When a two-dimensional structure of cadmium difluoride (CdF2) (parallel-stacked bilayer, F on top of Cd) is calculated with PBE+D3(BJ) (remark: doubtful), the a is 3.622 Å and the thickness between the outermost atoms is 5.405 Å.

When a sheet of CaCl2 is calculated with PBE+D3(BJ), the a is 4.071 Å, the average nearest-neighbor distance ⟨dNN⟩ is 2.745 Å and the thickness between the outermost atoms is 2.838 Å.

We ran r2SCAN+D3(BJ) on SbNbC2 [P6_3mc] and found that its a is 3.380 Å, its c lattice constant is 14.80 Å, its mass density is 5.413 g/cm³, its average nearest-neighbor distance ⟨dNN⟩ is 2.097 Å and its mean Nb–neighbor distance (4 nearest neighbors) is 2.048 Å.

We ran PBE+D3(BJ) on a two-dimensional structure of Zn2PI (bilayer, 180° twist, I on top of P) and found that its a is 4.033 Å, its average nearest-neighbor distance ⟨dNN⟩ is 2.406 Å, its thickness between the outermost atoms is 11.38 Å and its spacing d between monolayer centers in the bilayer is 7.566 Å.

We ran rVV10 on LiAuB2C2 [P-3m1] and found that its a is 2.730 Å, its c lattice constant is 10.06 Å, its mass density is 6.379 g/cm³, its average nearest-neighbor distance ⟨dNN⟩ is 1.896 Å and its mean Li–neighbor distance (12 nearest neighbors) is 2.359 Å.

When a two-dimensional structure of stannic sulfide (SnS2) (bilayer, 180° twist, S on top of Sn) is calculated with PBE+D3(BJ), the a is 3.659 Å, the average nearest-neighbor distance ⟨dNN⟩ is 2.580 Å, the thickness between the outermost atoms is 8.820 Å and the spacing d between monolayer centers in the bilayer is 5.857 Å.

When a two-dimensional structure of Ti2Te2P (bilayer, parallel stacking, Te over Te) is calculated with r2SCAN+D3(BJ), the a is 3.620 Å, the average nearest-neighbor distance ⟨dNN⟩ is 2.592 Å, the thickness between the outermost atoms is 16.54 Å and the spacing d between monolayer centers in the bilayer is 10.26 Å.

We ran r²SCAN on TiNbRe2 [C2/m] and found that its a is 5.487 Å, its lattice parameter b is 8.775 Å, its c lattice constant is 2.770 Å, its mass density is 13.66 g/cm³, its average nearest-neighbor distance ⟨dNN⟩ is 2.696 Å and its β (conventional cell) is 110.7 deg.

We ran GGA-PBE on YSc2N3 [P-3m1] and found that its a is 3.287 Å, its c lattice constant is 8.045 Å, its mass density is 4.870 g/cm³, its average nearest-neighbor distance ⟨dNN⟩ is 2.309 Å and its mean Y–neighbor distance (6 nearest neighbors) is 2.388 Å.

When a two-dimensional structure of cobalt ditelluride (CoTe2) (parallel-stacked bilayer, Te on top of Co) is calculated with rev-vdW-DF2, the a is 3.652 Å, the average nearest-neighbor distance ⟨dNN⟩ is 2.538 Å, the thickness between the outermost atoms is 8.813 Å and the spacing d between monolayer centers in the bilayer is 5.964 Å.

We ran PBE+D3(BJ) on a two-dimensional structure of PtSSe (bilayer, parallel stacking, Se over Se) and found that its a is 3.644 Å, its average nearest-neighbor distance ⟨dNN⟩ is 2.445 Å, its thickness between the outermost atoms is 7.413 Å and its spacing d between monolayer centers in the bilayer is 4.867 Å.

When a two-dimensional structure of GeBi2Te4 (bilayer, parallel stacking, Te over Te) is calculated with rev-vdW-DF2, the a is 4.309 Å, the average nearest-neighbor distance ⟨dNN⟩ is 3.031 Å, the thickness between the outermost atoms is 26.54 Å and the spacing d between monolayer centers in the bilayer is 15.22 Å.

When a sheet of TaSSe (two layers, parallel, Se over S) is calculated with PBE+D3(BJ), the a is 3.370 Å, the average nearest-neighbor distance ⟨dNN⟩ is 2.512 Å, the thickness between the outermost atoms is 9.908 Å and the spacing d between monolayer centers in the bilayer is 6.659 Å.

We ran GGA-PBE on KNbO3 [P4mm] and found that its a is 3.994 Å, its c lattice constant is 4.202 Å, its mass density is 4.458 g/cm³, its average nearest-neighbor distance ⟨dNN⟩ is 2.099 Å and its mean K–neighbor distance (12 nearest neighbors) is 2.877 Å. When it is measured, a = 3.997, c = 4.064 Å (tetragonal, phase above 224 C). When KNbO3 (Amm2) is measured, the density is 4.59 g/cm³ (298 K).

When a two-dimensional structure of zirconium disulphide (ZrS2) (2L, θ = 180°, S aligned over a deeper S atom) is calculated with PBE+D3(BJ), the a is 3.638 Å, the average nearest-neighbor distance ⟨dNN⟩ is 2.557 Å, the thickness between the outermost atoms is 8.737 Å and the spacing d between monolayer centers in the bilayer is 5.818 Å.

When Co2Sb2PS [Pm] is calculated with GGA-PBEsol, the a is 4.851 Å, the lattice parameter b is 3.440 Å, the c lattice constant is 5.835 Å, the mass density is 7.238 g/cm³, the average nearest-neighbor distance ⟨dNN⟩ is 2.305 Å and the β (conventional cell) is 90.38 deg.

We ran r2SCAN+D3(BJ) on a two-dimensional structure of gallium monoselenide (GaSe) (bilayer, parallel stacking, Se over Se) and found that its a is 3.749 Å, its average nearest-neighbor distance ⟨dNN⟩ is 2.445 Å, its thickness between the outermost atoms is 13.46 Å and its spacing d between monolayer centers in the bilayer is 8.701 Å.

We ran GGA-PBE on BiRuO3 [R3c] and found that its a is 5.796 Å, its c lattice constant is 12.73 Å, its mass density is 9.631 g/cm³, its average nearest-neighbor distance ⟨dNN⟩ is 2.129 Å and its mean Ru–neighbor distance (6 nearest neighbors) is 2.073 Å.

When a two-dimensional structure of ordered GaTe0.5Se0.5 (bilayer, parallel stacking, Se above a hollow site) is calculated with PBE+D3(BJ), the a is 3.935 Å, the average nearest-neighbor distance ⟨dNN⟩ is 2.518 Å, the thickness between the outermost atoms is 13.04 Å and the spacing d between monolayer centers in the bilayer is 8.127 Å.

We ran rev-vdW-DF2 on a two-dimensional structure of tungsten(IV) telluride (WTe2) (parallel-stacked bilayer, Te on top of W) and found that its a is 3.537 Å, its average nearest-neighbor distance ⟨dNN⟩ is 2.735 Å, its thickness between the outermost atoms is 10.74 Å and its spacing d between monolayer centers in the bilayer is 7.105 Å.

When GdLaO3 [P3m1] is calculated with GGA-PBEsol, the a is 3.811 Å, the c lattice constant is 5.931 Å, the mass density is 7.662 g/cm³, the average nearest-neighbor distance ⟨dNN⟩ is 2.335 Å and the mean La–neighbor distance (7 nearest neighbors) is 2.474 Å.

We ran GGA-PBE on In2GaSb3 [I-4m2] and found that its a is 4.596 Å, its c lattice constant is 19.49 Å, its mass density is 5.362 g/cm³, its average nearest-neighbor distance ⟨dNN⟩ is 2.794 Å and its mean In–neighbor distance (4 nearest neighbors) is 2.854 Å.

We ran PBE+D3(BJ) on a sheet of InSe (two layers, turned 180°, Se over Se) and found that its a is 4.024 Å, its average nearest-neighbor distance ⟨dNN⟩ is 2.661 Å, its thickness between the outermost atoms is 14.48 Å and its spacing d between monolayer centers in the bilayer is 9.088 Å.

When a two-dimensional structure of ordered In0.5Ga0.5O is calculated with PBE+D3(BJ), the a is 3.252 Å, the average nearest-neighbor distance ⟨dNN⟩ is 2.039 Å and the thickness between the outermost atoms is 4.240 Å.